First-principles data

orthorhombic Ruddlesden–Popper Ni$_3$La$_4$O$_{10}$ (Cmce, orthorhombic) was studied in r2SCAN, where its formation energy equals -2.69 eV atom⁻¹.
Within r²SCAN+U, VMgBrCl$_3$ (P2/m, monoclinic) is found to have a formation energy of -1.71 eV atom⁻¹.
MnSbF8 (C2/c) was studied in r²SCAN+U, where its formation energy equals -2.52 eV atom⁻¹.
Within r2SCAN, Rh$_2$Sr (P6$_3$/mmc, hexagonal) is found to have a formation energy of -0.27 eV atom⁻¹.
NiScC$_2$ (P4/nmm, tetragonal) was studied in r2SCAN, where its formation energy equals -0.37 eV atom⁻¹.
AgFeC$_2$O$_6$ (R$\bar{3}$, rhombohedral) was studied in r²SCANh, where its formation energy equals -1.36 eV atom⁻¹.
Within r2SCAN, Cs3Au3Sb2 (Cccm) is found to have a formation energy of -0.56 eV atom⁻¹.
Within r²SCAN+U, CrF$_2$ (Pbam, orthorhombic) is found to have a formation energy of -2.66 eV atom⁻¹. Experiment gives CrF2 (P21/c) a formation enthalpy of -778 kJ/mol (298 K).
LaSbSe (P4/nmm, tetragonal) was studied in r²SCAN+rVV10, where its formation energy equals -1.78 eV atom⁻¹.
Within r²SCAN+rVV10, BaCo2Se4 (I4/m) is found to have a formation energy of -0.81 eV atom⁻¹.
YFe2 (P63/mmc) was studied in r2SCAN, where its formation energy equals 0.05 eV atom⁻¹.
Within PBE, ZnAu (P6$_3$/mmc, hexagonal) is found to have a formation energy of -0.08 eV atom⁻¹. In the lab, ZnAu (Pm-3m) shows a formation enthalpy of -46.1 kJ/mol (298 K).
Li3Y2As2P (R-3m) was studied in r²SCAN+rVV10, where its formation energy equals -1.33 eV atom⁻¹.
Li2CaSiO4 (I-42m) was studied in HSE06, where its formation energy equals -2.78 eV atom⁻¹.
Within r2SCAN, PtNiSi (P$\bar{6}$2m, hexagonal) is found to have a formation energy of -0.62 eV atom⁻¹.
Within r2SCAN, W$_4$TiC$_5$ (R3m, rhombohedral) is found to have a formation energy of -0.30 eV atom⁻¹.